First-principles data

## bare (111)-oriented copper surface, Si atom (bonded to 4 O) of intact adsorbed Si(OMe)4, adsorbate coverage of 1.14 per nm²
r2SCAN+rVV10 results
shortest Si–O bond length: 1.62 Å
maximum Si–O bond length: 1.64 Å
vertical position with respect to the top non-H surface atom prior to adsorption: 3.3 Å